When ZnAl2 in P-3m1 is calculated with r2SCAN, the average Zn Bader charge is -0.38 e and the average Al Bader charge is 0.19 e.

We ran r2SCAN on orthorhombic HfTi2NiIr2Al3 in Amm2 and found that its absolute value of the nuclear quadrupole coupling constant of titanium is 21.9 MHz, its highest nuclear quadrupole resonance frequency of titanium is 4.66 MHz, its zz component of the Ni electric-field-gradient tensor in its principal axis system is 2.47 ×10²¹ V/m², its asymmetry parameter of the electric field gradient at Ni is 0.04, its absolute value of the nuclear quadrupole coupling constant of nickel is 9.69 MHz and its highest nuclear quadrupole resonance frequency of nickel is 4.85 MHz.